Calculated properties

crystal, symmetry, theory, result
Ba₃In₉Bi₂, #71, r²SCAN, plasma frequency 3.82 eV; rms Fermi velocity 6.43 ×10⁵ m/s; resistivity times mean free path 22.8 ×10⁻¹⁶ Ω m²; lowest plasma frequency 2.89 eV; highest plasma frequency 4.43 eV; resistivity times mean free path along best axis 17.6 ×10⁻¹⁶ Ω m²
C₁₀H₉N₃O₂S, #2, r2SCAN+rVV10, electron mass (at 7° from b) 2.1 m_e; electron mass (at 21° from the normal to the bc plane) 10 m_e